First-principles data

Crystal; Space group; Functional; Average distance from Zr to its 4 nearest neighbors [angstrom]
Zr2TiPt3GeSi2; Imm2; HSE06; 2.649